Computed values

At the rev-vdW-DF2 level, trigonal InGeSbS [No. 156] shows a min. optical phonon freq. at Γ (imag. as negative) of 41.61 cm⁻¹. At the PBEsol level, cubic KSrRhH₆ [No. 216] ((110) biaxial strain, ε = +1%) shows a min. optical phonon freq. at Γ (imag. as negative) of 114.9 cm⁻¹, a mean high-frequency relative permittivity of 3.710 and a zero-frequency electronic refractive index (directional average) of 1.926. At the r2SCAN level, cubic LiRu₂Si [No. 225] (remark: without LO-TO splitting) shows a highest optical phonon frequency at Γ of 512 cm⁻¹. According to PBEsol, rhombohedral ordered Sn₀.₂₅Si₀.₇₅ [No. 160] has a volume per atom of 23.3 Å^3/atom. According to LDA, hexagonal Hf₄AlC₂As [No. 187] has a calculated band gap of 0.00 eV. At the PET-OMat-S+D3(BJ) (machine-learned potential) level, Zn3InAlS6 [R3m] (remark: without LO-TO splitting) shows a highest optical phonon frequency at Γ of 433 cm⁻¹. According to rVV10, monoclinic ZrSn₃Se₈ [No. 10] has an average distance between Se and its 3 nearest neighbours of 2.778 Å. According to r2SCAN+D3(BJ), hexagonal tantalum diselenide [No. 187] ((0001)-plane biaxial strain: -3%, cell clamped out of plane) has a min. optical phonon freq. at Γ (imag. as negative) of 15.86 cm⁻¹. At the r2SCAN+D3(BJ) level, trigonal Al₄Se₃SCl₄ [No. 156] shows an electron effective mass m* of 0.35 m₀. At the B3PW91 level, monoclinic ordered CuIn₀.₅Ga₀.₅SeTe [No. 5] shows a calculated band gap of 1.20 eV. According to HSE06, tetragonal CaIrSn [No. 129] (at p = 6 GPa) has a min. optical phonon freq. at Γ (imag. as negative) of 98.84 cm⁻¹. According to SevenNet-l3i5 (machine-learned potential), rhombohedral YNi₂Ge [No. 166] has an E_f of -0.60 eV atom⁻¹. At the PBEsol level, Sr3CaSn2O8 [Pm] shows an electron effective mass m* of 0.36 m₀. At the evGW0@r2SCAN level, HfZrRh2Sb2 [R3m] shows a calculated band gap of 1.71 eV. At the MACE-MPA-0 (machine-learned potential) level, rhombohedral Nb₂AuC [No. 166] ((101̄0) biaxial strain, ε = +1.5%) shows a volume per atom of 15.4 Å^3/atom. At the PBEsol level, monoclinic KHClI [No. 6] (at p = 2 GPa) shows a min. optical phonon freq. at Γ (imag. as negative) of 52.85 cm⁻¹, a mean high-frequency relative permittivity of 3.376 and a zero-frequency electronic refractive index (directional average) of 1.837. According to HSE06, rhombohedral Sc₂GeS [No. 166] (remark: doubtful: it includes the strain energy of another functional's geometry) has an E_f of -1.49 eV atom⁻¹. At the PBEsol level, monoclinic Al₆AsPS₄ [No. 12] (remark: without LO-TO splitting) shows a highest optical phonon frequency at Γ of 356 cm⁻¹. According to HSE06, rhombohedral K₃SbTe₃ [No. 160] has an E_f of -0.84 eV atom⁻¹. At the PET-OMAD-S (machine-learned potential) level, Cd4HgS5 [I-4] shows a volume per atom of 24.8 Å^3/atom. At the PET-MAD-S 1.6 (machine-learned potential) level, tetragonal TaNb₂Mo₂Rh [No. 107] shows an arithmetic mean of the Voigt and Reuss shear moduli of 78.72 GPa, a Young's modulus (Voigt–Reuss–Hill average) of 206.9 GPa, a highest Γ-point phonon frequency of the simulation cell of 249.9 cm⁻¹, a mixing enthalpy with respect to P4/mmm Ta₃Mo₂Rh and P4/mmm Nb₃Mo₂Rh of -5.360 meV/atom, a Poisson's ratio νH in the Hill approximation of 0.314 and a polycrystalline longitudinal sound velocity of 5.114 km/s. According to PET-OMat-S (machine-learned potential), MnGa [P213] has a min. optical phonon freq. at Γ (imag. as negative) of 86.90 cm⁻¹. At the PET-OMat-S (machine-learned potential) level, zinc-blende gallium antimonide ((111) biaxial strain, ε = +2.4%) shows a volume per atom of 31.2 Å^3/atom. According to PBEsol, ScSbO4 [P21/c] has a K0 of 184 GPa. According to r2SCAN+D3(BJ), monoclinic PtSSe [No. 10] has a volume per atom of 20.0 Å^3/atom. According to PET-OMat-S (machine-learned potential), MoCo [P4/mmm] (+2% biaxial strain in the (001) plane, other dimensions held) has a strain energy of 16.98 meV/atom and an average in-plane normal stress (+ tensile, − compressive) of 10.05 GPa. According to r2SCAN-L, orthorhombic molybdenum monocarbide [No. 63] (at p = 12 GPa) has a volume per atom of 10.6 Å^3/atom. At the PBEsol level, In7P2As2Sb3 [R3m] (-1.2% uniaxial strain along [0001]) shows a strain energy of 1.080 meV/atom and a uniaxial tensile stress (negative in compression) of -0.961 GPa. At the optB88-vdW level, monoclinic Ba₂PbSnSe₃S [No. 6] shows a calculated band gap of 1.33 eV. At the PBEsol+DMFT level, tetragonal Ti₃Pd₅ [No. 123] ((001) biaxial strain, ε = -1.5%) shows a largest paramagnetic-state d-shell local moment at long times of 0.207 μB, a maximum equal-time d-shell moment of 1.610 μB and a mass enhancement m*/m of 1.186. At the HSE06 level, rhombohedral Sc₂PbHfO₆ [No. 146] shows an electron effective mass m* of 0.97 m₀. At the MACE-MPA-0 (machine-learned potential) level, monoclinic Sc₃Se₂S₂ [No. 12] ((001)-plane biaxial strain: +3%, cell clamped out of plane) (remark: without LO-TO splitting) shows a highest optical phonon frequency at Γ of 252 cm⁻¹.